Simulation summary

compound  case  theory  remark  result
vacuum-separated ZrO₂ (001) slab containing 6 cation planes and constructed from the tetragonal structure (space group P42/nmc)  indexed on a 3.6 × 3.6 × 5.2 Å cell, with 2 × (O replaced by NH) on each face per 26 Å² cell  one-shot HSE06 on r2SCAN+rVV10 orbitals and geometries  this method missed its lab check; sensitive to the arrangement of H; the k-mesh can miss a band edge  mean bulk-based ionization potential (IP) of the top and bottom surfaces 6.88 eV
vacuum-separated Hf₀.₅Zr₀.₅O₂ (111) slab containing 2 cation planes and constructed from the non-centrosymmetric orthorhombic structure (space group Pca2_1)  polar axis c, Hf and Zr in alternate planes, with 4 H2O taken up on each face and 1 × (H⁺ taken off on the positive face and H⁺ added on the negative face) per 45 Å² cell  HSE06 on r2SCAN+rVV10 geometries  this method missed its lab check; some molecules are loosely bound and turn easily; sensitive to the arrangement of H; the k-mesh can miss a band edge  ionization energy from the bulk VBM at the positive polar surface 6.92 eV; IP (bulk VBM, P⁻ surface) 5.86 eV
a free-standing (001) film of 8 cation layers cut from antipolar orthorhombic (Pbca) HfO2  indexed on a 10.0 × 5.2 × 5.0 Å cell, bare  r2SCAN+rVV10  not checked against measurements; the k-mesh can miss a band edge  IP (average of both sides) 7.08 eV; Eea averaged over the two sides 3.05 eV; calculated band gap Eg (counting any surface states) 4.03 eV
a free-standing (100) film of 8 cation layers cut from rock salt (Fm-3m) MgO  2×2 cell, with 1 H2O taken up on each face per 35 Å² cell  one-shot HSE06 on r2SCAN+rVV10 orbitals and geometries  not checked against measurements; sensitive to the arrangement of H; the k-mesh can miss a band edge  IP (average of both sides) 6.35 eV; Eea averaged over the two sides 1.35 eV; calculated band gap Eg (counting any surface states) 5.00 eV
6-cation-layer unsupported (001) slab of anatase TiO₂ (space group I41/amd)  bare  one-shot HSE06 on r2SCAN+rVV10 orbitals and geometries  this method missed its lab check; the k-mesh can miss a band edge  mean bulk-based ionization potential (IP) of the top and bottom surfaces 7.92 eV